Calculated properties

* orthorhombic In3Al2As4Sb in Imm2, No. 44, (100) facet, 8.5 Å thick film: r2SCAN electron affinity 3.89 eV
* rhombohedral Ru-Co-Pt-Al compound RuCo2PtAl4 in R-3m, No. 166, (11-20) facet, 10.3 Å thick film: PBEsol (remark: doubtful) density of states within about 0.2 eV of the Fermi level 0.486 states/eV per atom
* hexagonal Cr-Rh compound CrRh2 in P63/mmc, No. 194: PBEsol bulk modulus 280 GPa
* tetragonal Ir-Rh compound IrRh8 in I4/mmm, No. 139: PBEsol+DMFT calculated band gap 0.00 eV